Simulation summary

crystal; case; method; remark; oxygen-17 quadrupolar coupling C_Q [MHz]
amorphous InGaZnO4 quenched at 270 K/ps; O atom (bonded to 2 Ga and 1 Zn at 1.84 to 1.91 Å), defect-free, quenched sample 3; HSE06 on r2SCAN geometries; "such values missed their lab check; a learned potential made the glass"; 4.85